Simulation summary

crystal & case & theory & remark & quadrupole coupling C_Q of ¹⁷O [MHz] \\
\hline
a-InGaZnO4 & O atom (bonded to 1 In and 2 Ga; 2.57 Å from the defect) at interstitial H (charge -1; as H on metal; nearest metals Zn at 1.7 Å, Ga at 1.9 Å, In at 3.0 Å, In at 3.3 Å and Zn at 3.4 Å) & HSE06 on r²SCAN geometries & such values missed their lab check; a learned potential made the glass; usually not the lowest form at this charge & 6.03 \\